formula  space group  case  method  remark  log10 of the vacancies per host atom needed to trap half of the N (100 °C)  log10 of the vacancies per host atom needed to trap half of the N (400 °C)  log10 of the vacancies per host atom needed to trap half of the N (800 °C)
MoP  P-6m2  N trapped at a vacancy of Mo  RPBE on rescaled r2SCAN geometries  not checked against measurements  -13.1  -7.5  -4.9
AlNi3  Pm-3m  V_Al–N complex  r2SCAN+rVV10 on rescaled r2SCAN geometries  not checked against measurements; run without spin, though r2SCAN would give the crystal moments  -7.8  -5.2  -4.0
Ti2AlC  P63/mmc  N trapped at a vacancy of Ti  r2SCAN+rVV10 on rescaled r2SCAN geometries  not checked against measurements; the lone vacancy reconstructs, with one Al atom moved from its own site to a site of Ti  -3.5  -2.5  -2.0